- interstitial O near the interface of Al2O3 on cation-terminated In0.5Ga0.5As(001), 0.8 Å into the In0.5Ga0.5As from interface 2, the lower cation-terminated (001) face of In0.5Ga0.5As against Al2O3, bonded to 1 As + 1 In at charge 0, bonded to 1 Ga + 2 In at charge -2: r2SCAN meta-GGA (remark: one site in one model; one charge is only metastable; the same calculation in HSE06 missed its lab check) (0/-2) charge transition level above the VBM of In₀.₅Ga₀.₅As 0.56 eV